Calculated properties

## substitutional W on Si sites at the WSi$_2$(110)/TiN(111) interface (tetragonal WSi$_2$, Ti-terminated TiN), one antisite in an interface area of 0.71 nm², surface-cell ratio 4:9, relative rotation 0.2°, mismatch accommodated in TiN (1.2%, 0.4%)
r2SCAN results
remark: not checked against measurements; an idealized interface, with no sites tried inside the TiN; the conductor would break within itself first
antisite free-surface segregation energy, WSi$_2$ fracture surface vs bulk WSi$_2$ substitutional site (negative if favourable): -3.50 eV

## W-site Cl at the commensurate WSi$_2$(110)/TaN(0001) heterointerface, with tetragonal WSi$_2$ and Ta-terminated TaN of WC type, area per solute 0.71 nm², supercell with 4:9 surface cells, rotation angle 0.2°, in-plane strains in TaN of 3.1% and 2.3%
r2SCAN results
remark: not checked against measurements; an idealized interface, with no sites tried inside the TaN; the host has moments that may be an artifact; the conductor would break within itself first
bulk-to-free-surface segregation energy of a substitutional solute, bulk WSi$_2$ to WSi$_2$ fracture surface (negative ⇒ segregation favoured): -6.94 eV

## Sb substituting for Si at the coincidence interface of tetragonal WSi2(110) with Si-terminated 3C-SiC(111), area per solute 0.71 nm², supercell with 4:9 surface cells, rotation angle 0.2°, in-plane strains in SiC of -1.7% and -2.5%
r2SCAN results
remark: not checked against measurements; an idealized interface, with no sites tried inside the SiC; includes a transfer of charge that parted faces wouldn't have
impurity segregation energy to the cleaved SiC face from substitutional solution in bulk WSi$_2$ (negative favours segregation): -3.81 eV